Calculations on P6/mmm ZrB2(10-11) on P63/mmc Sc2O2S(0001) with r2SCAN+rVV10 yield a shortest distance across of 1.54 Å and an interface dipole of 0.744 eV.

Calculations on I41md NbP(101) on P63/mmc YCuO2(10-10) with r2SCAN+rVV10 (remark: this method failed a lab check: work of separation) yield a work of separation of 1.31 J/m².